DFT results

## gas-phase dissociation InH3(NHMe2) → InH2(NHMe2) + H
r2SCAN-D4//ωB97X-D3(BJ) results
remark: not checked against measurements
bond dissociation energy at 0 K: 3.06 eV

## the gas-phase dissociation Sn(iPr)(NMe2) → Sn(NMe2) + iPr
PBE0-D3(BJ)//ωB97X-D3(BJ) results
remark: not checked against measurements
bond dissociation energy at 0 K: 1.95 eV

## gas-phase dissociation AlEt → Al + C2H5
CCSD(T)//ωB97X-D3(BJ) results
remark: not checked against measurements
bond dissociation energy at 0 K: 2.77 eV

## gas-phase dissociation SiCl2(NMe2) → SiCl(NMe2) + Cl
CCSD(T)//ωB97X-D3(BJ) results
remark: not checked against measurements
bond dissociation energy at 0 K: 2.60 eV

## the gas-phase dissociation AsOBr3 → AsOBr2 + Br
CCSD(T)//ωB97X-D3(BJ) results
remark: not checked against measurements
bond dissociation energy at 0 K: 2.26 eV

## gas-phase dissociation HfCp2(NH2) → HfCp(NH2) + Cp
PBE0-D3(BJ)//ωB97X-D3(BJ) results
remark: not checked against measurements
bond dissociation energy at 0 K: 4.66 eV

## the gas-phase dissociation WOCl4(SMe2) → WOCl3(SMe2) + Cl
B2GP-PLYP-D3(BJ)//ωB97X-D3(BJ) results
remark: not checked against measurements
bond dissociation energy at 0 K: 2.53 eV

## gas-phase dissociation TiPhCl3 → TiCl3 + Ph
ωB97M-V//ωB97X-D3(BJ) results
remark: not checked against measurements
bond dissociation energy at 0 K: 2.49 eV

## the gas-phase dissociation HiPr-amd → CH3CHNHC(CH3)NCH(CH3)2 + CH3, parent molecule: N,N'-diisopropylacetamidine
r2SCAN-D4//ωB97X-D3(BJ) results
remark: not checked against measurements
bond dissociation energy at 0 K: 3.07 eV

## reaction OsO3F2(g) → OsO3F(g) + F(g)
PBE0-D3(BJ)//ωB97X-D3(BJ) results
remark: not checked against measurements
bond dissociation energy at 0 K: 2.93 eV

## gas-phase dissociation ZnMe(NHtBu) → Zn(NHtBu) + CH3
PBE0-D3(BJ)//ωB97X-D3(BJ) results
remark: not checked against measurements
bond dissociation energy at 0 K: 3.15 eV

## reaction CoFCl(g) → CoCl(g) + F(g)
ωB97M-V//ωB97X-D3(BJ) results
remark: not checked against measurements; unsure, as CCSD(T) disagrees
bond dissociation energy at 0 K: 4.96 eV

## the gas-phase dissociation Hguan → (CH3)2CHNHC(N(CH3)2)NC(CH3)2 + H, parent molecule: N,N'-diisopropyl-N'',N''-dimethylguanidine
B2GP-PLYP-D3(BJ)//ωB97X-D3(BJ) results
remark: not checked against measurements
bond dissociation energy at 0 K: 3.74 eV

## reaction NCO(g) → CN(g) + O(g), parent molecule: the neutral radical of the isocyanato ligand
PBE0-D3(BJ)//ωB97X-D3(BJ) results
remark: not checked against measurements
bond dissociation energy at 0 K: 6.19 eV

## gas-phase dissociation i-C4H10 → iPr + CH3, parent molecule: isobutane
CCSD(T)//ωB97X-D3(BJ) results
remark: not checked against measurements
bond dissociation energy at 0 K: 3.71 eV

## reaction BF3(g) → BF2(g) + F(g)
PBE0-D3(BJ)//ωB97X-D3(BJ) results
remark: not checked against measurements
bond dissociation energy at 0 K: 7.11 eV